Computed values

DFT (r2SCAN) predicts that Ti₃Ir₂Sn₃ [P6̄2m] has a mean imaginary dielectric constant ε₂ due to interband transitions at wavelengths of 800 to 2500 nm of 37.

DFT (r2SCAN) gives Sc₅SiSe₄ [I4/m] a mean imaginary dielectric constant ε₂ due to interband transitions at wavelengths of 800 to 2500 nm of 6.5.

DFT (r2SCAN) predicts that Ca2Zn4AlGe3 [P-4m2] has a mean imaginary dielectric constant ε₂ due to interband transitions at wavelengths of 800 to 2500 nm of 14.

DFT (r2SCAN) predicts that CuAg3 [C2/m] has a mean imaginary dielectric constant ε₂ due to interband transitions at wavelengths of 800 to 2500 nm of 6.0.

DFT (r2SCAN) gives TmRuGe [Pnma] a mean imaginary dielectric constant ε₂ due to interband transitions at wavelengths of 800 to 2500 nm of 26.

DFT (r2SCAN) gives UCo₄B [P6/mmm] a mean imaginary dielectric constant ε₂ due to interband transitions at wavelengths of 800 to 2500 nm of 47.

DFT (r2SCAN) gives Ni₃Cu [P6̄m2] a mean imaginary dielectric constant ε₂ due to interband transitions at wavelengths of 800 to 2500 nm of 55.

DFT (r2SCAN) gives Ti₄TaB₆ [Cmmm] a mean imaginary dielectric constant ε₂ due to interband transitions at wavelengths of 800 to 2500 nm of 28.

DFT (r2SCAN) predicts that La₃Au₂Sn₄ [C2/m] has a mean imaginary dielectric constant ε₂ due to interband transitions at wavelengths of 800 to 2500 nm of 27.

DFT (r2SCAN) predicts that Zr₃IrAu₂Al₃ [P6̄2m] has a mean imaginary dielectric constant ε₂ due to interband transitions at wavelengths of 800 to 2500 nm of 31.

DFT (r2SCAN) gives ScRu₃Ga₂ [Cmmm] a mean imaginary dielectric constant ε₂ due to interband transitions at wavelengths of 800 to 2500 nm of 28.

DFT (r2SCAN) gives CaSc3Al8 [R3m] a mean imaginary dielectric constant ε₂ due to interband transitions at wavelengths of 800 to 2500 nm of 32.

DFT (r2SCAN) gives MgZrZn₄ [P6/mmm] a mean imaginary dielectric constant ε₂ due to interband transitions at wavelengths of 800 to 2500 nm of 14.

DFT (r2SCAN) predicts that Pd₈In₂Sn [Immm] has a mean imaginary dielectric constant ε₂ due to interband transitions at wavelengths of 800 to 2500 nm of 27.

DFT (r2SCAN) predicts that Nb₄ZnB [P4/mcc] has a mean imaginary dielectric constant ε₂ due to interband transitions at wavelengths of 800 to 2500 nm of 46.

DFT (r2SCAN) predicts that BaLaNi₂As₂ [P3̄m1] has a mean imaginary dielectric constant ε₂ due to interband transitions at wavelengths of 800 to 2500 nm of 17.